Calculated properties

Crystal; Space group; System; Functional; Remark; Apparent charge-carrier density from the modulus of the mean Hall constant at 295 K [×10²² cm⁻³]; Ratio of Hall mobility to mean free path (in nm) at 295 K [cm²/Vs]
Li2La2Ge3; #63; r2SCAN structure, axes a < c < b; PBEsol + Boltzmann transport with a constant mean free path; "the same calculation in r2SCAN missed its lab check; so anisotropic that a polycrystal's value can lie far from the mean"; 1.09; 0.852
CuAu I; -; r2SCAN structure; r²SCAN + Boltzmann transport with a constant mean free path; "this method missed its lab check; the lattice has imaginary phonons at 295 K in one or more functionals"; 10.9; 0.722
Hf3Cu4Si2; #189; r2SCAN structure; PBEsol + Boltzmann transport with a constant mean free path; "the same calculation in r2SCAN missed its lab check; the mean Hall coefficient's sign depends on the scattering that is assumed"; 2.11; 1.07
Zr5Al4; #193; r2SCAN structure; HSE06 + Boltzmann transport with a constant mean free path; "the same calculation in r2SCAN missed its lab check; so anisotropic that a polycrystal's value can lie far from the mean"; 2.79; 1.08
B2 MgAu; #221; r2SCAN structure; HSE06 + Boltzmann transport with a constant mean free path; the same calculation in r2SCAN missed its lab check; 25.3; 0.279
LaIrSi3; #107; r2SCAN structure; r²SCAN + Boltzmann transport with a constant mean free path; "this method missed its lab check; the bands' parts of the mean Hall coefficient nearly cancel, so unequal scattering could change even its sign"; 3.75; 0.868
rock-salt LaSb; -; r2SCAN structure; LAK + Boltzmann transport with a constant mean free path; "the same calculation in r2SCAN missed its lab check; without dispersion, so weakly bound layers or chains may lie too far apart; its Fermi surface is small, so slight doping could change this greatly"; 0.0706; 2.93
Sc2Ni; #227; r2SCAN structure; PBEsol + Boltzmann transport with a constant mean free path; the same calculation in r2SCAN missed its lab check; 1.55; 0.581